r²SCAN+rVV10 predicts that a 5-layer stack of H-MoTe2 in AbA BcB CaC AbA CaC stacking (stacking sequence read from the bottom up, capital letters denote anions) has an in-plane lattice constant held at the single-layer value of 3.536 Å.
r²SCAN+rVV10 predicts that a 6-layer stack of BN in Ab Bc Ab Ca Bc Ca stacking (stacking sequence read from the bottom up, capital letters denote anions) has an in-plane lattice constant held at the single-layer value of 2.498 Å, an electrostatic potential offset between vacuum plateaus (top minus bottom) of -134.2 mV and a perpendicular 2D polarization P_⊥ (positive from bottom to top) of -1.188 pC/m.